{"compound": "wurtzite GaN", "space_group": "P63mc, #186", "system": "(Mn_Ga + Al_Ga) complex, charge -1, spin 5/2, about C1 symmetry, nucleus: N with 3 Ga at 1.90 to 1.91 Å and 1 Mn at 2.08 Å, 2.08 Å from the atom with the most spin", "method": "DD-PBE0 on HSE06 geometries", "¹⁴N isotropic hyperfine coupling constant [MHz]": 1.32, "¹⁴N dipolar HFCC A_dip (A∥ = A_iso + 2A_dip) [MHz]": 0.33, "¹⁴N nuclear quadrupole coupling constant [MHz]": -1.51, "spin-up minus spin-down electron count in the atom's Voronoi cell [electrons]": 0.069}
{"compound": "wurtzite AlN", "space_group": "P63mc", "system": "B on Al's site next to Li on Al's site, charge -1, spin 1/2, about C1 symmetry, nucleus: N with 1 B at 1.60 Å and 2 Al at 1.95 to 1.96 Å, with the most spin", "method": "DD-PBE0 on HSE06 geometries", "¹⁴N isotropic hyperfine coupling constant [MHz]": 26.8, "¹⁴N dipolar HFCC A_dip (A∥ = A_iso + 2A_dip) [MHz]": 36.8, "¹⁴N nuclear quadrupole coupling constant [MHz]": 4.81, "spin-up minus spin-down electron count in the atom's Voronoi cell [electrons]": 0.779}
{"compound": "h-BN", "space_group": "P63/mmc, #194", "system": "(B_N + B_N) complex, at the measured lattice, charge -1, spin 1/2, about Cs symmetry, nucleus: N with 3 B at 1.44 to 1.45 Å, 3.61 Å from the atom with the most spin, mean of 2 alike", "method": "HSE06", "¹⁴N isotropic hyperfine coupling constant [MHz]": 1.37, "¹⁴N dipolar HFCC A_dip (A∥ = A_iso + 2A_dip) [MHz]": 0.44, "¹⁴N nuclear quadrupole coupling constant [MHz]": -0.14, "η": 0.20, "spin-up minus spin-down electron count in the atom's Voronoi cell [electrons]": 0.009, "local s-channel spin population (PAW-sphere projection) [electrons]": 0.001}
{"compound": "Si2N2O", "space_group": "Cmc21, #36", "system": "Mn_Si, charge 0, spin 3/2, about C1 symmetry, nucleus: N with 2 Si at 1.71 to 1.72 Å and 1 Mn at 1.82 Å, 1.82 Å from the atom with the most spin", "method": "DD-PBE0 on HSE06 geometries", "¹⁴N isotropic hyperfine coupling constant [MHz]": -6.34, "¹⁴N dipolar HFCC A_dip (A∥ = A_iso + 2A_dip) [MHz]": -1.82, "¹⁴N nuclear quadrupole coupling constant [MHz]": -2.71, "spin-up minus spin-down electron count in the atom's Voronoi cell [electrons]": -0.022}
{"compound": "zircon-type HfSiO4", "system": "(N_O + F_O) complex, charge +1, spin 1/2, about Cs symmetry, nucleus: N with 1 Si at 1.74 Å and 2 Hf at 2.19 to 2.28 Å, part of the defect and with the most spin", "method": "HSE06", "¹⁴N isotropic hyperfine coupling constant [MHz]": 23.2, "¹⁴N dipolar HFCC A_dip (A∥ = A_iso + 2A_dip) [MHz]": 39.0, "¹⁴N nuclear quadrupole coupling constant [MHz]": 5.70, "η": 0.24, "spin-up minus spin-down electron count in the atom's Voronoi cell [electrons]": 0.869, "local s-channel spin population (PAW-sphere projection) [electrons]": 0.019}
{"compound": "monoclinic ZrO2", "system": "(N_O + N_O) complex, charge +2, spin 1, on the O site with 3 Zr at a mean 2.09 Å and the O site with 3 Zr at a mean 2.09 Å, about C1 symmetry, nucleus: N with 1 N at 1.26 Å and 2 Zr at 2.23 to 2.28 Å, part of the defect and with the most spin", "method": "DD-PBE0 on HSE06 geometries", "remark": "the ground state is unsure", "¹⁴N isotropic hyperfine coupling constant [MHz]": 11.5, "¹⁴N dipolar HFCC A_dip (A∥ = A_iso + 2A_dip) [MHz]": -11.1, "spin-up minus spin-down electron count in the atom's Voronoi cell [electrons]": 0.833}
{"compound": "β-Si3N4", "space_group": "P63/m, #176", "system": "(O_i + Hf_Si) complex, charge -1, spin 1/2, about C1 symmetry, nucleus: N with 3 Si at 1.73 to 1.75 Å, 4.84 Å from the atom with the most spin", "method": "DD-PBE0 on HSE06 geometries", "remark": "this charge is never the stable one", "¹⁴N isotropic hyperfine coupling constant [MHz]": 2.59, "¹⁴N dipolar HFCC A_dip (A∥ = A_iso + 2A_dip) [MHz]": 1.20, "¹⁴N nuclear quadrupole coupling constant [MHz]": -2.39, "spin-up minus spin-down electron count in the atom's Voronoi cell [electrons]": 0.020}
{"compound": "zinc blende GaAs", "system": "(N_As + Ga_As) complex, charge +1, spin 1/2, about C1 symmetry, nucleus: N with 4 Ga at 2.03 to 2.07 Å, part of the defect, 3.99 Å from the atom with the most spin", "method": "DD-PBE0 on HSE06 geometries", "¹⁴N isotropic hyperfine coupling constant [MHz]": -0.40, "¹⁴N dipolar HFCC A_dip (A∥ = A_iso + 2A_dip) [MHz]": 0.33, "¹⁴N nuclear quadrupole coupling constant [MHz]": -0.23, "spin-up minus spin-down electron count in the atom's Voronoi cell [electrons]": 0.003}
{"compound": "monoclinic HfO2", "system": "(Cu_i + N_O) complex, charge -1, spin 1/2, on the O site with 4 Hf at a mean 2.20 Å, about C1 symmetry, nucleus: N with 1 Cu at 2.11 Å and 4 Hf at 2.14 to 2.22 Å, part of the defect, 2.11 Å from the atom with the most spin", "method": "r2SCAN on HSE06 geometries", "remark": "this charge is never the stable one; in a test radical the isotropic part was over 25% off the all-electron value", "¹⁴N isotropic hyperfine coupling constant [MHz]": 1.01, "¹⁴N dipolar HFCC A_dip (A∥ = A_iso + 2A_dip) [MHz]": 0.60}
{"compound": "beta-Ga2O3", "system": "(N_O + Li_Ga) complex, charge 0, spin 1/2, on the O site with 3 Ga at a mean 1.91 Å and the Ga site with 6 O at a mean 2.00 Å, about C1 symmetry, nucleus: N with 1 O at 1.36 Å and 2 Ga at 1.94 to 2.11 Å, part of the defect and with the most spin", "method": "HSE06", "¹⁴N isotropic hyperfine coupling constant [MHz]": 37.3, "¹⁴N dipolar HFCC A_dip (A∥ = A_iso + 2A_dip) [MHz]": 38.0, "¹⁴N nuclear quadrupole coupling constant [MHz]": -5.19, "η": 0.86, "spin-up minus spin-down electron count in the atom's Voronoi cell [electrons]": 0.721, "local s-channel spin population (PAW-sphere projection) [electrons]": 0.022}
{"compound": "c-In2O3", "system": "(Va_In + N_O) complex, charge 0, spin 1, on the In site with 6 O at a mean 2.19 Å, about C1 symmetry, nucleus: N with 1 O at 1.24 Å and 2 In at 2.50 to 2.54 Å, part of the defect and with the most spin", "method": "PBEsol on HSE06 geometries", "¹⁴N isotropic hyperfine coupling constant [MHz]": 14.8, "¹⁴N dipolar HFCC A_dip (A∥ = A_iso + 2A_dip) [MHz]": -14.6, "¹⁴N nuclear quadrupole coupling constant [MHz]": 1.74, "spin-up minus spin-down electron count in the atom's Voronoi cell [electrons]": 1.109}
{"compound": "HfZrO4", "space_group": "Pc, #7", "system": "(Sc_Hf + N_O) complex, polar orthorhombic phase, Hf and Zr in alternate (001) planes, charge +1, spin 1/2, on the O site with 2 Hf and 1 Zr at a mean 2.11 Å, about C1 symmetry, nucleus: N with 1 O at 1.39 Å, 1 Sc at 2.08 Å and 1 Zr at 2.21 Å, part of the defect and with the most spin", "method": "r2SCAN on HSE06 geometries", "remark": "in a test radical the isotropic part was over 25% off the all-electron value", "¹⁴N isotropic hyperfine coupling constant [MHz]": 53.5, "¹⁴N dipolar HFCC A_dip (A∥ = A_iso + 2A_dip) [MHz]": 39.9}